Calculated properties

## Y adatom on bare TiN(111), Ti-terminated
r²SCAN+rVV10 results
remark: this method missed its lab check on metal adatoms; the program warned about an electronic state; the slab's magnetism may be an artefact
adsorption energy from the free atom (negative if bound): -4.721 eV

## normal spinel Al<sub>2</sub>MgO<sub>4</sub>, Mn interstitial (Mn<sub>i</sub>)
HSE results
remark: a lower state may be missing; less sure for a partly filled d or f shell; the host's gap may be too narrow; this method missed its lab check
transition level above valence band (+4/+3): 0.85 eV
transition level below conduction band (+4/+3): 6.33 eV
transition level above valence band (+3/+2): 1.96 eV
transition level below conduction band (+3/+2): 5.22 eV
transition level above valence band (+2/+1): 5.54 eV
transition level below conduction band (+2/+1): 1.64 eV

## amorphous indium gallium zinc oxide with an atomic ratio of In:Ga:Zn = 1:3:6, O atom (bonded to 2 Ga and 1 Zn; 1.77 Å from the defect) at interstitial H (charge +1; as a hydroxyl; nearest metals Zn at 2.3 Å, Zn at 2.4 Å, Zn at 2.5 Å, Ga at 2.8 Å and Zn at 2.8 Å)
r²SCAN results
remark: such values missed their lab check; a learned potential made the glass
quadrupole coupling C_Q of ¹⁷O: -3.10 MHz
field-gradient asymmetry η: 0.87

## GeSe<sub>2</sub> with an amorphous structure, one CH4 molecule
r²SCAN on r²SCAN+rVV10 geometries results
remark: not checked against measurements; a learned potential made the glass; in some cells the gas only turns or shifts at the saddle, or the barrier is only a lower bound for its path, or a lower path may be missing
barrier to permeation (highest point of the easiest path through the glass, relative to the free gas, median over 5 cells): 1.10 eV

## α-Al<sub>2</sub>O<sub>3</sub>, Li incorporated on the Al sublattice (Li<sub>Al</sub>), overall spin moment 0 μB when the defect charge is 0, 1 μB when it is -1
HISS results
remark: such values missed their lab check
relaxation energy (charge -1, from the geometry of charge 0): 5.94 eV

## SiH<sub>3</sub>Cl(ads) → SiH<sub>2</sub>Cl(ads) + H(ads) over EtCp-precovered (1.9 per nm²) Ni/Si-terminated NiSi(111), surface cell area 1.54 nm²
rev-vdW-DF2 results
remark: this method missed its lab check on clean surfaces' barriers; no saddle, as the path falls straight to the products
energy of the proposed path's top above the separately adsorbed products: 1.27 eV
energy of the proposed path's top relative to the gas-phase reactant: -0.39 eV

## wurtzite AlN (space group P63mc), Ge on Al's site next to Si on Al's site, charge +1, spin 1/2, about Cs symmetry, nucleus: N with 3 Al at 1.87 to 1.91 Å and 1 Ge at 1.96 Å, 1.96 Å from the atom with the most spin
HSE results
remark: this charge is never the stable one
net p spin on the atom (in its PAW sphere): 0.086 electrons

## vapor-phase conversion of BBr<sub>3</sub> and Al(CH<sub>3</sub>)<sub>2</sub>Cl into BBr<sub>2</sub>Cl and Al(CH<sub>3</sub>)<sub>2</sub>Br by exchange of ligands
r²SCAN-D4//ωB97X-D3(BJ) results
remark: not checked against measurements
transition-state enthalpy at 298 K (relative to the separated reactants, singlet path, step 1 of 2): -19.3 kJ/mol

## Si vacancy with added 2 H near the interface of HfSiO<sub>4</sub> on Si(001), distance from interface 1 3.1 Å, within Si, upper (001) face adjoining HfSiO<sub>4</sub>
HSE results
remark: one site in one model
net spin moment (charge state -1): 1 μB
largest Hirshfeld spin of one atom, on Si (charge state -1): 0.27 μB

## antiparallel bilayer of GaSe-type InTe midway between AbbA BaaB and AbbA CbbC stacking, site order: bottom to top, uppercase = anion
rev-vdW-DF2 results
remark: not checked against measurements; sensitive to the choice of valence shells
energy relative to AbbA BaaB stacking: 19.61 meV per unit cell
interlayer spacing between the facing atomic planes: 3.401 Å

## Si(111), with one OH on each top Si atom, reaction O-H* + AlMe3 → O-AlMe2* + CH4 (first ligand exchange), 1.15 nm² supercell
r²SCAN+rVV10 results
remark: its k-points omit Γ, so the gap may be too wide
highest occupied level of the slab (before the step, relative to vacuum): -4.56 eV
lowest unoccupied level of the slab (before the step, relative to vacuum): -3.25 eV
highest occupied level of the slab (after the step, with any gaseous product gone, relative to vacuum): -4.94 eV

## 4H-CSi, Cl–P defect pair (Cl<sub>C</sub>–P<sub>Si</sub>), 4H polytype, charge -1, spin 1/2, on the hexagonal site of C and the quasi-cubic site of Si, about C1 symmetry, nucleus: Cl with 2 Si at 2.11 to 2.41 Å, part of the defect, 2.41 Å from the atom with the most spin
r²SCAN on HSE06 geometries results
remark: the isotropic part lacks core polarization; in a test radical the isotropic part was over 25% off the all-electron value
isotropic ³⁵Cl hyperfine coupling a: 26.8 MHz
axial ³⁵Cl hyperfine coupling b (A∥ = a + 2b): 2.82 MHz

## amorphous In-Zn oxide (In:Zn = 1:2), O atom (bonded to 2 In and 2 Zn at 2.05 to 2.20 Å), defect-free, quenched sample 3
HSE06 on r²SCAN geometries results
remark: such values missed their lab check; a learned potential made the glass
quadrupole coupling C_Q of ¹⁷O: 2.56 MHz

## amorphous indium gallium zinc oxide with an atomic ratio of In:Ga:Zn = 2:1:1, O atom (neighbours Ga at 1.88 Å (which has 4 O), Ga at 2.01 Å (4 O), Zn at 2.07 Å (4 O), In at 2.24 Å (5 O); 2.52 Å from the defect) at an O vacancy (charge +2; the missing O was bonded to 2 Ga and 1 Zn; nearest metals Ga at 1.8 Å, Zn at 1.9 Å, Ga at 2.7 Å, Ga at 2.7 Å and Ga at 3.4 Å)
r²SCAN with half a core hole results
remark: such values missed their lab check; a learned potential made the glass
shift of the onset of the O K-edge absorption (relative to the same atom without the defect): 0.49 eV
shift of the centroid of the O K-edge absorption (relative to the same atom without the defect): -0.37 eV

## hexagonal La<sub>2</sub>O<sub>3</sub>, Sn incorporated on the La sublattice (Sn<sub>La</sub>), total magnetization (μB): 0 for q = +1, 1 for q = 0, metastable minimum for q = +1
HISS results
remark: one charge is never the lowest (negative U); this method missed its lab check
transition level above valence band (+1/0): 3.47 eV
transition level below conduction band (+1/0): 2.42 eV

## adsorbate-free Ti(0001), C atom (in C5H7O; bonded to 2 C and O, and to 2 Ti of the surface) of reacted acetylacetone (enol) (split into C5H7O (on Ti), O (on Ti) and H (on Ti)), surface coverage 0.84 nm⁻²
r²SCAN+rVV10 results
remark: other products may be lower
shortest bond length C-C: 1.45 Å
longest bond length C-C: 1.51 Å
bond length C-O: 1.53 Å
shortest bond length C-Ti (to the surface): 2.20 Å
longest bond length C-Ti (to the surface): 2.41 Å
height above the adsorbate-free surface's top heavy atom: 1.8 Å